Calculated properties

We ran r2SCAN on a tantalum dopant on a silicon site in β-N4Si3 (#176) (charge -1) (remark: such values missed their lab check; the ground state's spin is unsure) and found that its initial-state N 1s core-level binding-energy shift relative to the perfect crystal, averaged over 2 atoms 1.9 Å from the defect center is -1.28 eV, its initial-state ΔBE(N 1s) vs. defect-free crystal (single atom at r = 2.0 Å from defect center) is -0.79 eV, its initial-state ΔBE(N 1s) vs. defect-free crystal (single atom at r = 2.1 Å from defect center) is -0.70 eV, its initial-state ΔBE(N 1s) vs. defect-free crystal (single atom at r = 2.7 Å from defect center) is 0.23 eV, its initial-state Si 2p core-level binding-energy shift relative to the perfect crystal, averaged over 2 atoms 2.7 Å from the defect center is -0.96 eV and its initial-state ΔBE(Si 2p) vs. defect-free crystal (single atom at r = 2.9 Å from defect center) is -0.52 eV.
We ran HSE06 on a vacancy on the oxygen sublattice in zircon (O4SiZr) (charge +1, spin 1/2, about Cs symmetry, nucleus: O with 1 Si at 1.61 Å and 2 Zr at 2.15 to 2.30 Å, 1.61 Å from the atom with the most spin, mean of 2 alike) (remark: this charge is never the stable one) and found that its ¹⁷O A-tensor eigenvalue of smallest magnitude is -20.0 MHz, its ¹⁷O principal hyperfine coupling constant (middle by magnitude) is -20.5 MHz, its principal component of A(¹⁷O) with the largest absolute value is -47.4 MHz and its core correction A1c to the ¹⁷O Fermi-contact hyperfine coupling is 6.94 MHz.
When the reaction Ir(acac)3* → Ir(acac)2* + acac* on Ir(111) precovered with 3.7 CO per nm² (1.61 nm² cell, acac: acetylacetonate) is calculated with harmonic transition-state theory on rev-vdW-DF2 (remark: this method missed its lab check on clean surfaces' barriers; any barrier to entering the layer is left out; DFT didn't follow the whole path; may be too fast, as any rise to the separated fragments isn't counted), the log10 of the reactive sticking probability at 300 °C, assuming no blocking by the layer is -6.8.
We ran r²SCAN+rVV10 on a substrate-free (0001) slab of 6 cation planes cut from hexagonal La2O3 (space group P-3m1) (indexed on a 3.9 × 3.9 × 6.1 Å cell, 2×2 cell, bare, doped with 1 Hf for La and 1 N for O per 53 Å² cell, dopants in the middle layers) (remark: not checked against measurements) and found that its ECN_av(Hf) is 3.9, its average Hf bond length is 2.009 Å, its average Bader charge of Hf is 2.36 e, its average number of cation neighbors of N is 4, its average N bond length is 2.290 Å and its average Bader charge of N is -1.67 e.
When the short-circuited MoN(0001)/Pca2_1-Hf0.5Zr0.5O2(001)/MoN(0001) heterostructure with each electrode terminated by its N plane (8 cation planes thick, ordered alloy, NiAs-type MoN strained to fit the film, abrupt single-domain model, polarization counted from cubic fluorite) is calculated with PBEsol on r²SCAN+rVV10 geometries (remark: the same calculation in HSE06 missed its lab check; the electrode is strained by up to 8.1%; an electrode reconstructed), the hole Schottky barrier height with polarization pointing toward the interface is 1.24 eV.
We ran B3LYP-D4/C-PCM on the aqueous cleavage of the Si-N bond of Si(OSiH3)2(NH2)-NHSiH3 (a cluster model of silicon oxynitride) by HO2⁻ (keeping its O-O bond) (3 further explicit waters, etchant at 1 mol/L, associative path) (remark: this method missed its lab check; probably overstates the barrier, as another protonated group would leave first; ωB97M-V's Si-N barriers are far below those from measured etch rates) and found that its Gibbs free energy increase at 25 °C between the two points that define the ωB97M-V barrier is 36.2 kJ mol⁻¹.
We ran LAK on r²SCAN geometries on a Ga atom (bonded to 4 O; 2.78 Å from the defect) at interstitial H (charge -1; as a hydroxyl; nearest metals Ga at 2.5 Å, In at 2.6 Å, Ga at 2.8 Å, In at 2.9 Å and Ga at 2.9 Å) in a-InGaO (In:Ga = 1:2) (remark: such values missed their lab check; a learned potential made the glass; metals trap two of the electrons, and in HSE06 such forms are almost never as stable as charge +1; includes a lasting rearrangement of the glass; the sign means little, as η is near 1) and found that its ⁷¹Ga NMR quadrupolar coupling parameter C_Q is -11.1 MHz.
We ran harmonic transition-state theory on rev-vdW-DF2 on the reaction Hf(cyclo[CCHCHCHCH])(NH)* → Hf(NH)* + cyclo[CCHCHCHCH]* on Hf/N-terminated HfN(100) (remark: this method missed its lab check on barriers; a much lower path may exist; DFT didn't follow the whole path; the saddle is mainly another motion than the bond's breaking) and found that its log10 k_fwd (s⁻¹) at 200 °C is -9.6, its log10 k_fwd (s⁻¹) at 300 °C is -5.7, its log10 k_fwd (s⁻¹) at 400 °C is -3.0 and its common logarithm of the rate constant of the back reaction in s⁻¹ per site, at 300 °C and unit coverages is 5.6.
We ran HSE06 on r²SCAN geometries on an O atom (neighbours Ga at 1.80 Å (which has 4 O), Ga at 1.81 Å (4 O); 3.35 Å from the defect) at an O vacancy (charge 0; the missing O was bonded to 3 Ga; nearest metals Ga at 1.5 Å, Ga at 1.7 Å, Ga at 2.4 Å, Ga at 3.1 Å and Ga at 3.4 Å) in a-GaZnO (Ga:Zn = 5:1) (remark: such values missed their lab check; a learned potential made the glass) and found that its ¹⁷O C_Q is -4.87 MHz and its ηQ is 0.57.
When Cl at a vacancy trap on the Mo sublattice of Mo3Si (#223) (Cl next to 6 Mo and 3 Si, including the vacancy's formation, Cl taken from HCl with release of H2, removed Mo referred to the pure element) is calculated with r2SCAN (remark: not checked against measurements), the solution energy E_sol excluding zero-point energy is 5.02 eV and the heat of solution with zero-point correction is 5.02 eV.
When the reaction SiCl4* → SiCl3* + Cl* on Ni/Si-terminated NiSi(111) precovered with 1.9 (EtCp) per nm² (1.54 nm² cell) is calculated with harmonic transition-state theory on optB88-vdW//rev-vdW-DF2 (remark: the same calculation in rev-vdW-DF2 missed its lab check on clean surfaces' barriers; may be too fast, as any rise to the separated fragments isn't counted), the log10 k_fwd (s⁻¹) at 200 °C is 6.7, the log10 k_fwd (s⁻¹) at 300 °C is 7.7, the log10 k_fwd (s⁻¹) at 400 °C is 8.4 and the log10 of the reactive sticking probability at 300 °C, assuming no blocking by the layer is -2.9.
When the reaction 1/3 [CuCl]3(g) + 1/2 HCHO(g) → Cu(s) + 1/2 CO(g) + HCl(g) is calculated with RPBE//rev-vdW-DF2 (remark: this method missed its lab check, putting depositions too far uphill), the ZPE-uncorrected reaction energy (electronic energies only) is 0.17 eV, the ΔrG at 200 °C, pi = 1 bar for every gas is -0.28 eV, the ΔrG at 300 °C, pi = 1 bar for every gas is -0.35 eV and the ΔrG at 400 °C, pi = 1 bar for every gas is -0.43 eV.
We ran r²SCAN-D4/SMD//B3LYP-D4 on the Si–B scission in SiF3–BH3⁻ by OH⁻ in aqueous solution (cluster model for boron-doped Si) (3 further explicit waters, etchant at 1 mol/L, associative path) (remark: this method missed its lab check; the change with temperature is unreliable; continuum solvation is poor at so high a charge) and found that its log10 of the Eyring rate constant per bond (s⁻¹) at 80 °C and 1 M etchant is -2.4.
When an O atom (in a molecule with no bond to the surface; bonded to C; one of 3 alike) of intact adsorbed tricarbonyl(1,3-cyclohexadiene)ruthenium on amorphous Al2O3 with 7.2 OH groups/nm² (coverage 0.90 per nm²) is calculated with HSE06 ΔSCF on r²SCAN+rVV10 geometries (remark: its lab check passed, but had no case like this; one small patch, and a learned potential made the glass; the surface is metastable, as it has a lower form), the O 1s core ionization energy (relative to the vacuum level of the surface with no adsorbate, calibrated using one experimental peak) is 538.99 eV and the O 1s relative binding energy (substrate line set to zero) is 2.99 eV.
When gaseous Mo(CO)(PF3) (name: carbonyl(trifluorophosphine)molybdenum) is calculated with binary-encounter-Bethe (BEB) theory on G0W0 levels//ωB97X-D3(BJ) (remark: not checked against measurements; a ground state's spin is unsure), the total electron-impact ionization cross section Q_ion(50 eV) is 15.0 Å², the total electron-impact ionization cross section Q_ion(70 eV) is 16.2 Å², the total electron-impact ionization cross section Q_ion(100 eV) is 16.3 Å², the total electron-impact ionization cross section Q_ion(200 eV) is 13.7 Å², the total electron-impact ionization cross section Q_ion(500 eV) is 8.47 Å² and the total electron-impact ionization cross section Q_ion(1000 eV) is 5.25 Å².
We ran rev-vdW-DF2 on the reaction W((CH3)3CN)2(N(CH3)2)2(g) + CH3CH2OH(g) → W(s) + 2 CH3NCH2(g) + CH3CHO(g) + 2 CH3CN(g) + 4 CH4(g) (remark: this method missed its lab check, putting depositions too far uphill) and found that its ZPE-uncorrected reaction energy (electronic energies only) is 3.80 eV, its ΔrG at 200 °C, pi = 1 bar for every gas is -2.01 eV, its ΔrG at 300 °C, pi = 1 bar for every gas is -3.07 eV and its ΔrG at 400 °C, pi = 1 bar for every gas is -4.12 eV.